r2SCAN gives monoclinic La$_2$MnRuO$_6$ (space group P2$_1$/c) a formation energy of -2.70 eV per atom.

r2SCAN predicts that cubic K$_2$MgBeF$_6$ (space group Fm$\bar{3}$m) has a formation energy of -3.36 eV per atom.

r2SCAN gives orthorhombic K$_2$Pt$_3$S$_4$ (space group Fmmm) a formation energy of -0.83 eV per atom.

r2SCAN predicts that TiAl3-type Pd3Tl (space group I4/mmm) has a formation energy of -0.24 eV per atom.

PBE predicts that orthorhombic TbOsSi$_2$ (space group Cmcm) (without spin polarization) has a formation energy of -0.68 eV per atom.

r2SCAN+U+rVV10 predicts that tetragonal CaVO$_3$ (space group P4mm) has a formation energy of -2.89 eV per atom.

r2SCAN+U predicts that rhombohedral Sr$_3$LaCo$_2$Fe$_2$O$_{12}$ (space group R3) has a formation energy of -2.23 eV per atom.

r2SCAN+rVV10 predicts that orthorhombic Cs$_3$(OH)$_3$·2H$_2$O (space group Imm2) has a formation energy of -1.35 eV per atom.

r2SCAN gives orthorhombic Li$_4$CuZnO$_4$ (space group Imm2) a formation energy of -1.64 eV per atom.

PBE predicts that orthorhombic V$_5$Re$_2$B$_8$ (space group Immm) has a formation energy of -0.67 eV per atom.

r2SCAN gives tetragonal Mo$_3$As$_2$ (space group P4/m) a formation energy of -0.13 eV per atom.

r2SCAN gives Cd2B2O5 (space group C2) a formation energy of -2.03 eV per atom.

r2SCAN+rVV10 gives tetragonal Ba$_3$TiS$_5$ (space group I4/mcm) a formation energy of -2.22 eV per atom.

r2SCAN predicts that monoclinic LiPd$_2$GaO$_6$ (space group C2) has a formation energy of -1.14 eV per atom.

r2SCAN gives K2Ba2Te2O9 (space group P-3m1) a formation energy of -1.86 eV per atom.

r2SCAN predicts that trigonal BaOs$_2$O$_6$ (space group P$\bar{3}$1m) has a formation energy of -1.60 eV per atom.

r2SCAN predicts that cubic V$_3$MoC$_4$ (space group Pm$\bar{3}$m) has a formation energy of -0.36 eV per atom.

HSE06 gives chalcopyrite BeSiN2 (space group I-42d) a formation energy of -1.31 eV per atom.

PBEsol predicts that hexagonal CoIr$_2$Zn (space group P$\bar{6}$m2) has a formation energy of -0.06 eV per atom.

r2SCAN gives rhombohedral SrRhZn$_2$ (space group R$\bar{3}$m) a formation energy of -0.39 eV per atom.

PBE gives cubic Sc$_3$PtO (space group Pm$\bar{3}$m) a formation energy of -1.72 eV per atom.

r2SCAN+rVV10 gives BaSrI4 (space group Pm) a formation energy of -2.00 eV per atom.

r2SCAN predicts that MgCu4Sn-type GdMgNi$_4$ has a formation energy of -0.31 eV per atom.

r2SCAN predicts that hexagonal Mo$_2$Si$_2$N$_5$ (space group P6$_3$/mmc) has a formation energy of -0.94 eV per atom.